Computed values

compound & symmetry & method & reciprocal of the direction-averaged inverse hole effective mass [m_e] \\
\hline
Mg2Cd3S2Se3 & R3m & rVV10 & 0.292 \\
Ca2SrO3 & P-3m1 & mBEEF & 0.969 \\
CsMgZnBO3Br2 & R3 & mBEEF & 3.337 \\
Pb2Zn2Se3Te & Pm & mBJ & 0.799 \\